First-principles data

Crystal; Case; Theory; Remark; Onset of the O K-edge absorption (where the cross-section reaches 0.25 Mb) [eV]; Centroid of the O K-edge absorption (over 528 to 548 eV) [eV]; Peak energy of the O K-edge absorption (1st of 3 peaks) [eV]; Peak energy of the O K-edge absorption (2nd of 3 peaks) [eV]; Peak energy of the O K-edge absorption (3rd of 3 peaks) [eV]
reduced-density amorphous InGaZnO4 (ρ = 5.24 g cm⁻³); "O atom (of a hydroxyl; neighbours Zn at 2.20 Å (which has 4 O), In at 2.21 Å (5 O), In at 2.26 Å (5 O); H at 0.975 Å; 0.97 Å from the defect) at interstitial H (charge +1; as a hydroxyl; nearest metals Zn at 2.6 Å, In at 2.6 Å, In at 2.7 Å, Zn at 2.9 Å and Zn at 3.1 Å), smeared by 1 eV, energy axis anchored to the peak position measured for ZnO"; r2SCAN with half a core hole; "such values missed their lab check; a learned potential made the glass"; 533.65; 539.68; 535.0; 537.8; 539.2